Pt3Te8 (platinum telluride) (R-3, no. 148) / MACE-MPA-0 (machine-learned potential) / arithmetic mean of the Voigt and Reuss shear moduli 24.17 GPa / aggregate Young's modulus Y (VRH) 61.30 GPa / C11 70.16 GPa / C12 29.30 GPa / C13 31.66 GPa / C33 70.63 GPa
CdTe (cadmium telluride) (Pbca, no. 61), (010) slab, film thickness 4.6 Å / r²SCAN / theoretical band-gap energy 2.63 eV [measured: bulk CdTe (phase not stated): band gap = 1.5 eV (rounded value)]
ordered Sn0.4375Si0.5625 (Cm, no. 8), neutral antisite Sn on the Si sublattice (site 2 of 9), 48-atom supercell, Si-rich conditions / PET-OMat-S (machine-learned potential) / formation energy -0.30 eV
intermetallic IrCo3Ni (R3m, no. 160), (11-20) slab, film thickness 5.1 Å / BEEF-vdW / net magnetic moment μ 1.28 μB/atom